DFT results

HSE06 predicts that La2Zn3Ag5 (space group C2, No. 5) (remark: doubtful: it includes the strain energy of another functional's geometry) has an energy of mixing from LaZn4 and LaAg4 in the Cmcm structure of 7.183 meV/atom.
r2SCAN gives La2ZnAg7 (space group Amm2, No. 38) (remark: doubtful: the cell and its end members may not have kept one structure) an energy of mixing from LaZn4 and LaAg4 in the Cmcm structure of -0.656 meV/atom.